Calculated properties

Formula	Case	Method	Remark	Atoms-in-molecules (AIM) Bader charge of Al [e]	Summed ligand Bader charge [e]	Al atom outward displacement [Å]	Minimum Al-surface bond length [Å]	Remaining back-bond count of the Al atom to the surface
α-AlF3(01-12) with one added AlF3 unit	added Al atom (originally bonded to 5 F) carrying 1 dmae (the surface has 1 F fewer; dmae = 2-dimethylaminoethoxide), 1.92 nm² cell	r2SCAN+rVV10	-	2.61	-0.74	-0.41	1.80	4
fluorinated α-Al2O3(0001), with 10.2 F per nm²	top Al atom (originally bonded to 3 F and 3 O) carrying 3 NH2 (the surface has 3 F fewer), in a rebuilt form of the surface, 1.37 nm² cell	r2SCAN+rVV10	the surface has many rebuilt forms, and lower ones may exist	2.56	-2.42	0.15	1.94	3